First-principles data

rhombohedral Ni3CoFe (space group R3m), (11-20) surface plane, 4.9 Å thin film / r²SCAN / specific surface energy 2.46 J/m²
HfVGe (space group P4/nmm), (001) surface, 7.2 Å film / GGA-PBEsol / near-Fermi-level density of states (DOS, window half-width ≈ 0.2 eV) 1.341 states/eV per atom
A15 V3Ge (space group Pm-3n), Cr substitutional on Ge, 25% Cr doping / r2SCAN+SOC / near-Fermi-level density of states (DOS, window half-width ≈ 0.4 eV) 1.022 states/eV per atom
trigonal Bi3Sn3Cu4Au2 (space group P3m1), neutral B interstitial defect, 36-atom supercell / GGA-PBEsol / near-Fermi-level density of states (DOS, window half-width ≈ 0.4 eV) 0.376 states/eV per atom
Mn2GaGe (space group I4mm), (110) surface, 5.7 Å film / GGA-PBEsol (remark: doubtful) / specific surface energy 1.87 J/m²
orthorhombic ZnRuLaBa3O8 (space group Amm2) / HSE / average volume per atom 15.2 A^3/atom
trigonal AlInCaF6 (space group P312), neutral H interstitial defect, supercell size: 27 atoms, reference: pure elements / MACE-MPA-0 (machine-learned potential) / defect formation enthalpy ΔHf 1.34 eV
monoclinic SnCu2Te3 (space group Cm) / BEEF-vdW / near-Fermi-level density of states (DOS, window half-width ≈ 0.4 eV) 0.280 states/eV per atom
rhombohedral germanium telluride, Fe substitutional on Ge, 3.7% Fe doping / HSE (remark: doubtful: the k-points may have missed a band edge, or a crossing of bands) / computed largest energy gap near the Fermi level 1.165 eV / computed E_gap (HOMO-LUMO) 1.165 eV [observed: undoped GeTe (R3m): optical gap = 0.8 eV (crystalline, approximate absorption edge, probably Burstein-shifted above the true gap)]
tetragonal PbZrO4 (space group I4_1md), (110) surface plane, 4.9 Å thin film / HSE / ionisation energy 8.66 eV
monoclinic SnSi2 (space group P2/m), neutral H interstitial defect, Si-rich case, periodic cell with 24 atoms / PET-MAD-S 1.6 (machine-learned potential) / defect formation enthalpy ΔHf 1.27 eV
tetragonal NiCoScGe2 (space group I-4m2), neutral C interstitial defect, 25-atom supercell / GGA-PBEsol / near-Fermi-level density of states (DOS, window half-width ≈ 0.4 eV) 0.686 states/eV per atom / spin polarisation of the electronic states near the Fermi level -6.82 % / M_tot per cell 4.209 μ_B / largest single-site spin moment (m_max) 0.634 μ_B